Computed values

| formula | system | theory | remark | result |
|---|---|---|---|---|
| amorphous SiO2 with a surface OH density of 4.1 nm⁻² | Si atom (in F2Si; bonded to 2 F, and to O and Si of the surface) of reacted SiF2 (inserted into a surface Si-O bond), coverage 0.69 per nm² | HSE06 ΔSCF on r2SCAN+rVV10 geometries | not checked against measurements; one small patch, and a learned potential made the glass; the surface is metastable, as it has a lower form; other products may be lower | Si 2p3/2 chemical shift referenced to the silicon atom bonded to 2 F in the free SiF2 molecule -1.72 eV |
| hydroxylated α-Al2O3(0001), with 15.3 bridging OH per nm² | Si atom (in C3H7Cl2Si; bonded to C and 2 Cl, and to O of the surface) of the adsorbed product of the step O-H* + Si(nPr)Cl3 → O-Si(nPr)Cl2* + HCl, coverage 0.73 per nm² | HSE06 ΔSCF on r2SCAN+rVV10 geometries | not checked against measurements; the product may have lower forms | core-level Si 2p3/2 binding-energy shift (relative to Si bonded to C and 3 Cl in gaseous Si(nPr)Cl3) -2.35 eV |
| clean (0001) surface of ruthenium | Si atom (bonded to H and 3 C) of intact adsorbed SiHMe3, coverage 0.99 per nm² | r2SCAN ΔSCF on r2SCAN+rVV10 geometries | not checked against measurements; at best metastable, as a reacted form is lower | core-level Si 2p3/2 binding-energy shift (relative to Si bonded to H and 3 C in gaseous SiHMe3, after adding the adsorbate-free surface's work function) -0.77 eV; initial-state part of the Si 2p3/2 shift (relative to Si bonded to H and 3 C in gaseous SiHMe3, after adding the adsorbate-free surface's work function) 0.98 eV; final-state (screening) part of the Si 2p3/2 shift (relative to Si bonded to H and 3 C in gaseous SiHMe3, after adding the adsorbate-free surface's work function) -1.75 eV |
| clean (111) surface of rhodium | Si atom (bonded to 3 Cl and Si; one of 2 alike) of intact adsorbed Si2Cl6, coverage 1.01 per nm² | RPBE ΔSCF on r2SCAN+rVV10 geometries | not checked against measurements; at best metastable, as a reacted form is lower | Si 2p3/2 CLS (reference: Si bonded to 3 Cl and Si in Si2Cl6 gas, adsorbate-free surface WF added) -1.77 eV |
| (0001) surface of β-Si3N4 with NH2 and NH coverages of 6.0 and 6.0 nm⁻² | Si atom (bonded to 2 H, and to N of the surface) of intact adsorbed SiH2, coverage 0.67 per nm² | PBEsol ΔSCF on r2SCAN+rVV10 geometries | not checked against measurements | Si 2p3/2 chemical shift referenced to the silicon atom bonded to 2 H in the free SiH2 molecule -5.12 eV |
| p(2×2)-O/Ir(111) (0.25 ML, fcc hollow) | Si atom (in Cl2Si; bonded to 2 Cl, and to O and Ir of the surface) of reacted Si2Cl6 (split into Cl2Si (on Ir and O), Cl3OSi (with O from the slab, on Ir) and Cl (on Ir)), coverage 0.98 per nm² | RPBE ΔSCF on r2SCAN+rVV10 geometries | not checked against measurements; other products may be lower | Si 2p3/2 CLS (reference: Si bonded to 3 Cl and Si in Si2Cl6 gas, adsorbate-free surface WF added) -2.06 eV |
| bare a-InGaZnO4 | Si atom (in Cl5Si2; bonded to 3 Cl and Si) of reacted Si2Cl6 (split into Cl5Si2 (on O and Zn) and Cl (on Ga)), coverage 0.86 per nm² | PBEsol ΔSCF on r2SCAN+rVV10 geometries | not checked against measurements; one small patch, and a learned potential made the glass; other products may be lower | Si 2p3/2 core-level shift (CLS) from the line of Si with bonds to 3 Cl and to Si in gas-phase Si2Cl6 -0.40 eV |
| pristine p(2×2)-reconstructed Ge(100) with buckled dimers | Si atom (in SiH3; bonded to 3 H, and to Ge of the surface; one of 2 alike) of reacted Si2H6 (split into 2 × SiH3 (on Ge)), coverage 0.78 per nm² | r2SCAN ΔSCF on r2SCAN+rVV10 geometries | not checked against measurements; other products may be lower | Si 2p3/2 core-level shift (CLS) from the line of Si with bonds to 3 H and to Si in gas-phase Si2H6 -1.85 eV; initial-state contribution to the Si 2p3/2 core-level shift relative to Si bonded to 3 H and Si in gas-phase Si2H6 0.27 eV; ΔBE_final-state(Si 2p3/2) vs. Si bonded to 3 H and Si in Si2H6(g) -2.12 eV |